Ag₃TiF₉ (Cc) by DFT (r2SCAN) → mh* at 16° from [101̄] 13 mₑ, mh* at 6° from [101] 26 mₑ, hole mass along the b-axis 40 mₑ
Rb₂GeBr₅Cl (I4mm) by r2SCAN+rVV10 → valence-band hole effective mass within the ab plane 0.87 mₑ, hole effective mass along c 25 mₑ
Y₆CdSi₂S₁₄ (P3) by DFT (r2SCAN) → valence-band hole effective mass within the ab plane 2.5 mₑ, hole effective mass along c 4.5 mₑ
Ca2PbBr6 (C2/m) by r2SCAN+rVV10 → hole effective mass along c 0.88 mₑ, hole mass along the b-axis 2.1 mₑ, hole effective mass perpendicular to the bc plane 27 mₑ
Li₄GeRuO₆ (C2) by DFT (r2SCAN) → hole mass along the b-axis 2.6 mₑ, mh* (8° from a) 2.8 mₑ, hole effective mass at 8° from the c* axis 9.7 mₑ
Na₃AlBr₆ (Cmc2₁) by r2SCAN+rVV10 → hole effective mass along c 2.4 mₑ, hole mass along the b-axis 43 mₑ
ZnSnTeO₆ (P3̄1c) by DFT (r2SCAN) → valence-band hole effective mass within the ab plane 2.7 mₑ, hole effective mass along c 2.3 mₑ
Rb₂WBr₄F₂ (C2/m) by r2SCAN+U+rVV10 → hole effective mass mh* at 3° from the (100) normal 2.8 mₑ, hole mass along the b-axis 7.4 mₑ, valence-band hole effective mass at an angle of 3° to c 14 mₑ
Ca₂AuO₂Cl (R3̄m) by DFT (r2SCAN) → valence-band hole effective mass within the ab plane 8.1 mₑ
C₁₃H₁₃BrF₃NO₅ (P1̄) by r2SCAN+rVV10 → mh* at 9° from [011] 8.2 mₑ
Fr₂PdP₂ (Cmcm) by r2SCAN+rVV10 → hole effective mass along c 0.58 mₑ, hole mass along the a-axis 1.2 mₑ, hole mass along the b-axis 4.0 mₑ
C16H20N8O8Zn (P-1) by r2SCAN+rVV10 → mh* at 14° from [11̄0] 1.9 mₑ, mh* at 21° from [111̄] 3.9 mₑ, mh* at 19° from [111] 16 mₑ